- stibnite Sb2S3 (Pnma), Li on Sb's site, on the 4c site with 6 S neighbours at a mean 2.84 Å: hybrid DFT (HSE06) shortest Li–S bond length, q = 0 2.45 angstrom, off-center displacement of Li (charge state 0) 0.38 angstrom, shortest Li–S bond length, q = -2 2.45 angstrom, off-center displacement of Li (charge state -2) 0.55 angstrom